Computed values

Task: estimate the SCAN result for Ag2WS4 (space group I-42m) (at the lattice parameters of Ag2WSe4).
Answer: theoretical min. direct gap 1.821 eV

Q: What does rev-vdW-DF2 give for Na2CaHfTe4 (space group P2/m) (-2.4% isotropic strain within the (001) plane)?
A: The theoretical band gap is 0.0 eV.

Q: What does r2SCAN meta-GGA give for chalcopyrite CuAlS2 (space group I-42d)?
A: The lowest zone-centre optic mode frequency (negative when imaginary) is 82.29 1/cm.

Q: What does DFT-LDA give for BaSrW2O8 (space group I-4)?
A: The effective mass of electrons is 1.88 m_e.

Task: estimate the BLYP result for Ni5Si (space group Cmmm).
Answer: magnetic moment 0.1 μ_B/atom

Task: estimate the r2SCAN+SOC result for ordered Ba2Sb0.25P0.75 (space group Amm2).
Answer: formation energy per atom -1.0 eV/atom

Q: What does TASK give for MgCd2As2 (space group P-3m1) (remark: doubtful)?
A: The effective mass of electrons is 0.10 m_e.

Q: What does PET-OMat-S (machine-learned potential) give for BaCaCuIn (space group R3m)?
A: The formation energy per atom is -0.2 eV/atom.

Q: What does PET-OMat-S (machine-learned potential) give for Sn3PbSi2 (space group Imm2) (+3.6% isotropic strain within the (100) plane)?
A: The lowest zone-centre optic mode frequency (negative when imaginary) is 37.07 1/cm.

Q: What does SevenNet-l3i5 (machine-learned potential) give for CdBi2PbO6 (space group R3)?
A: The formation energy per atom is -1.1 eV/atom.

Task: estimate the r2SCAN+D3(BJ) result for Cu3Si (space group Pm-3m) (at the lattice parameters of Cu3Ge).
Answer: electronic density of states near the Fermi level (within about 0.2 eV) 0.287 states/eV per atom and mean Fermi speed 10.03 10⁵ m/s

Task: estimate the HSE03+SOC result for Sr2Lu2Cu2Se3S3 (space group Cm) (+3% [010] uniaxial strain, lateral dimensions fixed).
Answer: theoretical min. direct gap 2.141 eV